First-principles data

| compound | space group | system | theory | remark | result |
|---|---|---|---|---|---|
| (001)-oriented polar orthorhombic Hf<sub>0.5</sub>Zr<sub>0.5</sub>O<sub>2</sub> (space group Pca2_1) between short-circuited (110)-oriented tungsten electrodes | - | 8 cation planes thick, ordered alloy, bcc W strained to fit the film, abrupt single-domain model, polarization counted from cubic fluorite, with 1 O removed for each outermost cation at its top interface, at the top electrode | LDA on r²SCAN+rVV10 geometries | the same calculation in r2SCAN+rVV10 missed its lab check; includes any change in the interface's bonding | n-type Schottky barrier for P away from the electrode relative to P toward it 0.77 eV |
| monoclinic zirconium(IV) oxide | - | osmium substituting for zirconium, charge +1, spin 3/2, about C1 symmetry, nucleus: O with 1 Os at 1.94 Å and 2 Zr at 2.12 to 2.13 Å, 1.94 Å from the atom with the most spin | r²SCAN on HSE06 geometries | in a test radical the isotropic part was over 25% off the all-electron value | isotropic ¹⁷O HFCC -5.92 MHz; axial component of the ¹⁷O hyperfine tensor, (A∥ − A<sub>iso</sub>)/2 -3.55 MHz |
| reaction Rh(CH2CHCCH2)(Cp)* → Rh(Cp)* + CH2CHCCH2* on Rh(211) | - | - | harmonic transition-state theory on r²SCAN+rVV10//rev-vdW-DF2 | the same calculation in rev-vdW-DF2 missed its lab check on barriers; an adsorbate's ring lies on the surface, and has nearly left its metal; the slab's lower magnetic state isn't used | log10(k<sub>rev</sub>/s⁻¹) at 300 °C, per site at unit coverages 10.5 |
| InGaZnO<sub>4</sub> (indium gallium zinc oxide) | P2/m | vacancy on the indium sublattice paired with magnesium substituting for zinc, with an ordered cation distribution, In sublattice site surrounded by 6 O at 2.19 Å on average, net spin moment 2 μB when the charge is -1 and 1 μB when it is -2 | HSE06 hybrid DFT | the same atoms are lower as another defect | ε(−/2−) − E<sub>v</sub> 1.27 eV; E<sub>c</sub> − ε(−/2−) 1.75 eV |
| amorphous In-Ga-Zn oxide (In:Ga:Zn = 1:4:1) | - | In atom (bonded to 5 O; 3.09 Å from the defect) at interstitial H (charge -1; as H on metal; nearest metals Ga at 1.6 Å, Zn at 1.8 Å, Ga at 2.8 Å, Ga at 2.9 Å and In at 3.1 Å) | r2SCAN meta-GGA | not checked against measurements; a learned potential made the glass; usually not the lowest form at this charge; includes a lasting rearrangement of the glass; without the cell's charged background, about 0.2 eV higher per unit of positive charge; with the core hole its sign may differ | initial-state In 1s binding energy relative to the average for indium in the defect-free film -0.15 eV; initial-state chemical shift of the In 1s XPS binding energy from the same atom's defect-free value -0.15 eV |
| the gas-phase dissociative ionization e⁻ + ScCl2(NMe2) → ScCl(NMe2)⁺ + Cl + 2 e⁻ | - | - | PBE0-D3(BJ)//ωB97X-D3(BJ) | not checked against measurements | thermochemical onset at 0 K 11.32 eV |
| Zn2SnO4 (P4122) with H on 3.12% of the O sites (1.5×10²¹ cm⁻³) | - | periodic array of neutral dopants, site beside 3 Zn and 1 Sn, at the undoped r2SCAN lattice, site symmetry 1, no spin-orbit coupling | TASK on r²SCAN geometries | not checked against measurements | Fermi energy measured from the bottom of the conduction band for rigid filling of the undoped host bands with as many electrons 1.286 eV; D(E<sub>F</sub>) for rigid bands of the pure host at matched electron density 2.3e+21 per eV per cm³ |
| β-trisilicon tetranitride | P6<sub>3</sub>/m | hydrogen substituting for nitrogen, N site at 2c on the 3-fold axis, defect charge -2, H off-site, resembling an interstitial adjacent to a vacancy | HSE06 hybrid DFT | rough, as an atom is too loosely held to be harmonic | k<sub>stretch</sub>(H–Si) for the Si closest to H among those adjacent to it or to its initial site 7.0 eV/Å²; spring constant for stretching between hydrogen and the 2nd closest silicon atom adjacent to it or to its initial position 1.5 eV/Å²; k<sub>stretch</sub>(H–N) for the N closest to H among those adjacent to it or to its initial site 3.7 eV/Å²; spring constant for stretching between hydrogen and the 2nd closest nitrogen atom adjacent to it or to its initial position 3.4 eV/Å²; stretching constant k(H–N) for the 3rd nearest N among atoms neighboring H or its starting site 1.6 eV/Å²; stretching constant k(H–Si) for the 3rd nearest Si among atoms neighboring H or its starting site 1.8 eV/Å² |
| β-Ga2O3 | C2/m | Li on Ga's site next to Zr on Ga's site, charge 0, spin 1/2, on the Ga site with 4 O at a mean 1.84 Å and the Ga site with 6 O at a mean 2.00 Å, about C1 symmetry, nucleus: Ga with 4 O at 1.83 to 1.86 Å, 3.28 Å from the atom with the most spin | r²SCAN on HSE06 geometries | the isotropic part lacks core polarization; in a test radical the isotropic part was over 25% off the all-electron value | Fermi contact term for ⁶⁹Ga -22.5 MHz; axial hyperfine coupling constant b of ⁶⁹Ga (with A∥ = a + 2b) 0.66 MHz |
| WS<sub>2</sub> (N = 6) in the AbA–CaC–BcB–CaC–AbA–BcB stacking order | - | stacking written from the bottom layer up, anion sites capitalized | r²SCAN+rVV10 | not checked against measurements | layer 5 contribution to the CBM (layers counted from the bottom) 8 %; layer 6 contribution to the CBM (layers counted from the bottom) 2 % |
| hexafluoroacetylacetone (enol) adsorbed on fluorinated rutile SnO2(110), with 4.7 terminal F and 4.7 bridging F per nm² | - | molecular adsorption, coverage 0.78 nm⁻² | r²SCAN+rVV10 | the gap nearly closes, so it's sensitive to the cell and method | shortest H···F hydrogen-bond distance (adsorbate O-H donor) 2.02 angstrom; largest Δr(O–H) upon adsorption -0.022 angstrom |
| MoH2Cp2 adsorbed on Si-terminated tetragonal MoSi2(112) precovered with 3.6 N(CH3)2 per nm² | - | 1.65 nm² cell | rev-vdW-DF2 | - | d<sub>min</sub>(H–Si), adsorbate H to surface Si 1.86 angstrom; r<sub>max</sub>(Mo–C), adsorbate-internal bonds 2.35 angstrom; longest intra-adsorbate C-C bond length 1.44 angstrom; r<sub>max</sub>(Mo–H), adsorbate-internal bonds 1.79 angstrom |
| 4H-carborundum | - | chlorine substituting for carbon paired with arsenic substituting for silicon, on the hexagonal C and hexagonal Si sites, net moment 1 μB at charge +1 and 0 μB at charge 0 | HISS | depends on the cell's size; such barriers missed their lab check, and real ones can be far lower | classical electron trapping barrier from configuration-coordinate potential energy curves, defect charge +1 before capture 0.12 eV; Marcus electron-capture barrier, q = +1 0.02 eV |
| surface step Al(C<sub>2</sub>H<sub>5</sub>)<sub>3</sub>Br* + ZrBr<sub>3</sub>* → Al(C<sub>2</sub>H<sub>5</sub>)<sub>2</sub>Br* + Zr(C<sub>2</sub>H<sub>5</sub>)Br<sub>3</sub>* at the Al-terminated (110) facet of D0_23-type ZrAl<sub>3</sub> | - | - | rev-vdW-DF2 | this method missed its lab check | reaction barrier referenced to the separately adsorbed reactants 0.34 eV |
| amorphous In-Ga-O with In:Ga = 1:5 | - | Ga atom (bonded to 4 O at 1.85 to 1.89 Å), quenched, defect-free, sample ID 4 | r²SCAN with semicore states | such values missed their lab check; a learned potential made the glass; the sign means little, as η is near 1 | C_Q(⁷¹Ga) 12.8 MHz |
| α-cristobalite SiO2(101) with 4.9 single silanols per nm² | - | reaction O-Ni(C5H5)* + H2S → O-Ni(SH)* + CpH (co-reactant's ligand exchange; following O-H* + NiCp2 → O-Ni(C5H5)* + CpH; the grafted Ni is bonded to one O of the surface), 1.63 nm² cell | RPBE//r²SCAN+rVV10 | r2SCAN+rVV10 missed its lab check on barriers; a spin crossing wasn't calculated | activation barrier from the adsorbed state 0.81 eV; transition-state energy relative to the separated reactants 0.75 eV; activation energy of the reverse reaction starting from the adsorbed products 1.17 eV; overall activation energy, largest rise from any state to a later one, with desorption included 0.83 eV |